Computed values

| formula | case | method | remark | result |
|---|---|---|---|---|
| clean Ru(0001) | reaction [C4H6O2]H* + RuO4 → [C4H6O2]ORuO2(OH)* at a full inhibitor layer of butanoic acid (bound by nPrCOOH → C4H7O2* + ½ H2; 6.3 per nm²), slab cell with a surface area of 1.57 nm² | r2SCAN+rVV10 | not checked against measurements; an unconfirmed saddle; the adsorbed precursor is ionized, so this holds only at about one per cell | activation barrier from the adsorbed state 1.40 eV |
| clean W(110) | reaction [C8H20NSi]* + HfCl4 → Cl* + [C8H20NSi]HfCl3* at a full inhibitor layer of (tert-butyl)(dimethylamino)dimethylsilane (bound by SiMe2(tBu)(NMe2) → SiC8H20N* + ½ H2; 2.0 per nm²), slab cell with a surface area of 1.48 nm² | optB88-vdW//r2SCAN+rVV10 | not checked against measurements; an unconfirmed saddle | ΔE$_{TS}$ (vs. separated reactants) 0.65 eV; activation barrier from the adsorbed state 1.31 eV |
| pristine TiN(100) | Mo(CO)6 adsorbed on a full inhibitor layer of benzotriazole (bound by benzotriazole → C6H4N3* + ½ H2; 5.0 per nm²), slab cell with a surface area of 1.78 nm² | r2SCAN+rVV10 | - | minimum O(molecule)–H(inhibitor) distance 2.61 Å; height of the precursor Mo atom above the topmost heavy atom of the undisturbed layer 3.8 Å; sum of the Bader net atomic charges over the adsorbed molecule -0.02 e |
| amorphous HfO$_2$ with 6.7×10¹⁴ OH/cm² | reaction Hf(NMe2)4 → HfC8H24N4(H)* (in which the surface's O-H bond parts, with what it took from the surface in brackets; Hf(NMe2)4 = tetrakis(dimethylamido)hafnium) at a full inhibitor layer of butanoic acid (bound by nPrCOOH + OH* → C4H7O2* + H2O; 5.0 per nm²), less one molecule per cell,, slab cell with a surface area of 1.19 nm² | rev-vdW-DF2//r2SCAN+rVV10 | not checked against measurements; a product has no bond to the surface, and might desorb; one patch of a glass that a learned potential made | ΔE$_{rxn}$ (separated reactants → adsorbed products) 0.07 eV |
| low-cristobalite SiO$_2$(101) carrying 4.9 Si-H moieties per nm² | reaction Ru(PhEt)(Et-chd) → RuC16H22(H)* (in which its Ru-C bond parts, with what it took from the surface in brackets; Ru(PhEt)(Et-chd) = (1-ethyl-1,4-cyclohexadiene)(ethylbenzene)ruthenium), slab cell with a surface area of 1.63 nm² | optB88-vdW//r2SCAN+rVV10 | not checked against measurements | ΔE$_{rxn}$ (separated reactants → adsorbed products) -0.72 eV |
| clean Cu(111) | SiH3(NSi2H6) adsorbed on a full inhibitor layer of aniline (bound by aniline → C6H6N* + ½ H2; 5.4 per nm²), less one molecule per cell,, slab cell with a surface area of 1.48 nm² | optB88-vdW//r2SCAN+rVV10 | not checked against measurements | molecular ΔE$_{ads}$ (negative for binding) -0.51 eV |